Computed values

r²SCAN run on Al2PdY6 (space group P4_2/mnm) finished: optical dielectric constant (real part, 633 nm) = -4.1, imaginary part of the relative permittivity at 633 nm = 18
r²SCAN run on Ca2NpTaN5 (space group Cmc21) finished: average net Bader charge per Ca atom = 1.52 e, average net Bader charge per Np atom = 2.30 e, average net Bader charge per Ta atom = 2.45 e, average net Bader charge per N atom = -1.56 e